Computed values

Crystal  Space group  Functional  Interband imaginary permittivity ε″ at 0.5 eV  Interband imaginary permittivity ε″ at 0.75 eV  Interband imaginary permittivity ε″ at 1 eV  Interband imaginary permittivity ε″ at 1.25 eV  Interband imaginary permittivity ε″ at 1.5 eV  Interband imaginary permittivity ε″ at 2 eV
trigonal Cr8GaTa3  P3m1, no. 156  r²SCAN  85  58  55  43  36  34